First-principles data

Crystal & Symmetry & System & Method & Remark & Result & lab value \\
\hline
YBiV$_2$O$_8$ & I-4m2, tetragonal & +3% biaxial strain parallel to (110) & GGA-PBEsol & - & V/N 13.9 Å^3/atom & - \\
In$_2$GaAlO$_6$ & P-6m2, hexagonal & external pressure of 9 GPa & WC & - & V/N 10.9 Å^3/atom & - \\
WSTe & P-6m2, hexagonal & - & PBE+D3(BJ) & - & Hill shear modulus 43.71 GPa; aggregate Young's modulus Y (VRH) 104.8 GPa; C11 185.7 GPa; C12 51.48 GPa; C13 12.91 GPa; C33 69.89 GPa & - \\
TiGeO4 & Cmmm & - & GGA-PBE & - & computed E$_{gap}$ 1.20 eV & - \\
Cd$_2$PI & P3m1, trigonal & -1.6% biaxial strain parallel to (0001) & rev-vdW-DF2 & - & V/N 31.2 Å^3/atom & - \\
iridarsenite (IrAs$_2$) & - & - & WC & - & CBM effective mass 1.29 m₀ & - \\
SnGeSb4Te8 & - & sheet & GGA-PBEsol & - & a-axis length 4.243 Å; lattice parameter b 7.375 Å; average distance from each atom to its closest neighbor 2.978 Å; height difference Δz between the highest and lowest atoms 10.89 Å; minimum first-shell distance around Ge 2.976 Å; longest Ge–neighbour distance in the first coordination sphere 2.987 Å & - \\
lithium niobate-type ZnGeO$_3$ & - & -1% biaxial strain parallel to (0001) & GGA-PBEsol & - & out-of-plane strain normal to (0001) 0.791 % & - \\
YSiGeNbO$_8$ & I-4m2, tetragonal & - & MACE-MPA-0 (machine-learned potential) & - & lowest Γ-point phonon frequency excluding acoustic modes (imaginary reported as negative) 114.2 1/cm & - \\
Co$_3$SeSi$_2$S & R3m, rhombohedral & - & GGA-PBE & - & ΔE$_f$ -0.19 eV atom⁻¹ & - \\
PtNi$_3$Si$_4$ & Pm, monoclinic & +3% strain applied along the [010] axis & r2SCAN meta-GGA & - & N(E) within ~0.2 eV of E$_F$ 0.263 states/eV per atom & - \\
3C-SiC & - & +3.6% shear, axes [001] and [110] & GFN1-xTB (tight binding) & doubtful & CBM effective mass 0.43 m₀ & unstrained SiC (3C, F-43m): electron mass 0.32 m_e (conductivity) \\